PBE predicts that orthorhombic Li4SiCPN3 in Amm2 has an electron effective mass m* of 0.62 m_0. LDA gives the neutral point defect Ni_i in orthorhombic Ni3RuSi8 in Cmmm (24-atom cell, from the pure elements) (remark: doubtful: it includes the strain energy of another functional's geometry) an E_form of -0.3 eV.